DFT results

a free-standing (111) film of 6 cation layers cut from polar orthorhombic (Pca21) HfO2, polar axis c, with 1 × (OH⁻ added on the positive face and H⁺ added on the negative face), doped with 1 Ti for Hf per 45 Å² cell, dopants in the outermost cation layer at the polarization's positive face by PBEsol on r2SCAN+rVV10 geometries (remark: not checked against measurements) -> E_sol (from rutile TiO₂, releasing m-HfO₂) -0.005 eV per Ti